DFT results

BiO₆SbTi (P-31c, trigonal) / HSE06 / calculated least direct gap 2.97 eV / calculated band gap with spin-orbit coupling 2.80 eV / calculated least direct gap with spin-orbit coupling 2.80 eV
CaAuSi (Pnma) / r²SCAN / absorption of a small sphere in water (400 to 700 nm) 15 μm²/μm³ / absorption of a small sphere in water (700 to 1350 nm) 8.2 μm²/μm³
K2AgAsI6 (R3) / r2SCAN+rVV10 / volume 38.5 Å³ per atom
AgSn₂ (I4/mcm, tetragonal) / r²SCAN / shear modulus 10.8 GPa / Young's modulus 30.7 GPa / Poisson ratio 0.42 / density 8.06 g/cm³ / hydrostatic bulk modulus 64.3 GPa / universal anisotropy index 1.1